Simulation summary

With hybrid DFT (HSE06), we obtain for In on Hf's site next to In on Hf's site in monoclinic HfO2 in P21/c (charge -1, spin 1/2, about C1 symmetry, nucleus: O with 3 Hf at 2.04 to 2.15 Å, 2.74 Å from the atom with the most spin) (remark: this charge is never the stable one) a ¹⁷O A<sub>iso</sub> of -9.79 MHz, a ¹⁷O anisotropic HFCC A<sub>aniso</sub> (A∥ = A<sub>iso</sub> + 2A_aniso) of -8.86 MHz, an e²qQ/h for ¹⁷O of -1.22 MHz, an asymmetry of the EFG tensor of 0.71, an atomic spin population (Voronoi partitioning) of 0.050 electrons and a s-orbital spin population in the atom's PAW sphere of 0.002 electrons.
Calculations on a Mg dopant on an Al site neighboring an Y dopant on an Al site in α-aluminum oxide in R-3c (charge 0, spin 1/2, about C1 symmetry, nucleus: O with 4 Al at 1.86 to 1.99 Å, 2.55 Å from the atom with the most spin) with r²SCAN on HSE06 geometries (remark: in a test radical the isotropic part was over 25% off the all-electron value) yield a ¹⁷O A<sub>iso</sub> of -9.20 MHz and a ¹⁷O anisotropic HFCC A<sub>aniso</sub> (A∥ = A<sub>iso</sub> + 2A_aniso) of -10.8 MHz.
With hybrid DFT (HSE06), we obtain for a Ge dopant on a Ga site neighboring a N dopant on an O site in monoclinic gallium(III) oxide (charge +1, spin 1/2, on the Ga site with 4 O at a mean 1.84 Å and the O site with 3 Ga at a mean 1.87 Å, about C1 symmetry, nucleus: O with 3 Ga at 1.85 to 1.95 Å, 2.66 Å from the atom with the most spin) a ¹⁷O A<sub>iso</sub> of -22.0 MHz, a ¹⁷O anisotropic HFCC A<sub>aniso</sub> (A∥ = A<sub>iso</sub> + 2A_aniso) of -11.1 MHz, an e²qQ/h for ¹⁷O of 5.25 MHz, an asymmetry of the EFG tensor of 0.08, an atomic spin population (Voronoi partitioning) of 0.062 electrons and a s-orbital spin population in the atom's PAW sphere of 0.003 electrons.
Calculations on a Zr dopant on an Y site in cubic yttria (charge 0, spin 1/2, on the Y site with 6 O at a mean 2.28 Å, about C3 symmetry, nucleus: O with 4 Y at 2.25 to 2.32 Å, 5.75 Å from the atom with the most spin, mean of 3 alike) with hybrid DFT (HSE06) yield a ¹⁷O A<sub>iso</sub> of -2.20 MHz, a ¹⁷O anisotropic HFCC A<sub>aniso</sub> (A∥ = A<sub>iso</sub> + 2A_aniso) of -0.25 MHz, an e²qQ/h for ¹⁷O of -1.01 MHz, an asymmetry of the EFG tensor of 0.38, an atomic spin population (Voronoi partitioning) of 0.002 electrons and a p-orbital spin population in the atom's PAW sphere of 0.001 electrons.
With r²SCAN on HSE06 geometries, we obtain for a Ta dopant on a Zr site neighboring interstitial O in monoclinic zirconium dioxide in P2<sub>1</sub>/c (charge 0, spin 1/2, about C1 symmetry, nucleus: O with 2 O at 2.03 to 2.30 Å and 3 Zr at 2.11 to 2.38 Å, part of the defect and with the most spin) (remark: this charge is never the stable one; in a test radical the isotropic part was over 25% off the all-electron value) a ¹⁷O A<sub>iso</sub> of -88.7 MHz and a ¹⁷O anisotropic HFCC A<sub>aniso</sub> (A∥ = A<sub>iso</sub> + 2A_aniso) of -91.4 MHz.
Calculations on an Al dopant on a Si site neighboring a Ga dopant on a Si site in alpha-quartz silicon dioxide (charge -1, spin 1/2, about C1 symmetry, nucleus: O with 1 Si at 1.58 Å and 1 Al at 1.71 Å, 2.71 Å from the atom with the most spin) with DD-PBE0 on HSE06 geometries yield a ¹⁷O A<sub>iso</sub> of -8.36 MHz, a ¹⁷O anisotropic HFCC A<sub>aniso</sub> (A∥ = A<sub>iso</sub> + 2A_aniso) of -4.08 MHz, an e²qQ/h for ¹⁷O of -3.68 MHz and an atomic spin population (Voronoi partitioning) of 0.020 electrons.
Calculations on a Ga dopant on a Hf site neighboring an O vacancy in HZO in Pc (polar orthorhombic phase, Hf and Zr in alternate (001) planes, charge 0, spin 1/2, on the O site with 2 Hf and 1 Zr at a mean 2.11 Å, about C1 symmetry, nucleus: O with 1 Hf at 2.03 Å and 2 Zr at 2.04 to 2.13 Å, 2.75 Å from the atom with the most spin) with hybrid DFT (HSE06) (remark: this charge is never the stable one) yield a ¹⁷O A<sub>iso</sub> of -23.3 MHz, a ¹⁷O anisotropic HFCC A<sub>aniso</sub> (A∥ = A<sub>iso</sub> + 2A_aniso) of -3.39 MHz, an e²qQ/h for ¹⁷O of -1.02 MHz, an asymmetry of the EFG tensor of 0.65, an atomic spin population (Voronoi partitioning) of 0.042 electrons and a s-orbital spin population in the atom's PAW sphere of 0.003 electrons.
Calculations on a Sc dopant on a Mg site neighboring an O vacancy in magnesia (charge 0, spin 1/2, about C2v symmetry, nucleus: O with 6 Mg at 2.07 to 2.11 Å, 4.61 Å from the atom with the most spin, mean of 2 alike) with r²SCAN on HSE06 geometries (remark: in a test radical the isotropic part was over 25% off the all-electron value) yield a ¹⁷O A<sub>iso</sub> of 5.50 MHz and a ¹⁷O anisotropic HFCC A<sub>aniso</sub> (A∥ = A<sub>iso</sub> + 2A_aniso) of 0.34 MHz.